PBEsol gives YZn5 (space group No. 216) a computed bandgap energy of 0.0 eV.
PBEsol gives CaYAgTe3 (space group No. 63) a lowest zone-center optical phonon frequency (negative if imaginary) of 36.32 cm⁻¹.
PET-MAD-S 1.6 (machine-learned potential) gives YNaSTe (space group No. 160) (using the YInSTe cell parameters) a lowest zone-center optical phonon frequency (negative if imaginary) of 68.89 cm⁻¹.
rMS-RPBEl predicts that Ga2Al2N3As (space group No. 156) ((0001) in-plane biaxial strain of +1%) has an average volume per atom of 14 Å^3/atom.
HSE06 gives Ag3ScIn2Se6 (space group C2/m) a crystal density of 5.364 g/cm3, a mean nearest-neighbour distance of 2.541 Å, a lattice parameter a of 6.989 Å, a cell parameter along the b axis of 12.11 Å, a c lattice constant of 8.188 Å and a lattice angle β of the conventional cell of 106.7 degrees.
r²SCAN gives SnPbSi4C2Ge4 (space group No. 8) a ΔEf of 0.3 eV per atom.
PET-OMat-S (machine-learned potential) gives L12 MnPt3 (+1.6% equibiaxial strain in (110), other strain components zero) an E(ε) − E(0) of 9.963 meV/atom and an average in-plane normal stress (+ tensile, − compressive) of 6.447 GPa.
r2SCAN+rVV10 gives ZrHfS3Te (space group P3m1) (+0.5% biaxial strain in the (0001) plane) a lattice parameter a of 3.743 Å, a c lattice constant of 12.40 Å, a crystal density of 5.445 g/cm3, a mean nearest-neighbour distance of 2.613 Å, a minimum first-shell distance around Zr of 2.537 Å and a longest Zr–X distance (X = first-shell neighbor) of 2.537 Å.
PET-OMat-S (machine-learned potential) gives NaAgGa2Te4 (space group No. 82) ((001) in-plane biaxial strain of -2.25%) an E(ε) − E(0) of 3.469 meV/atom and an average in-plane normal stress (+ tensile, − compressive) of -0.751 GPa.
r²SCAN gives SrMn2As2 (space group No. 139) (0.5 GPa) a lowest zone-center optical phonon frequency (negative if imaginary) of 76.81 cm⁻¹.
rVV10 gives LiHgBr3 (space group No. 12) ((001) in-plane biaxial strain of +1%) a lowest zone-center optical phonon frequency (negative if imaginary) of 14.84 cm⁻¹.
HSE06 predicts that Mg2Ni3Si Laves phase has a computed bandgap energy of 0.0 eV.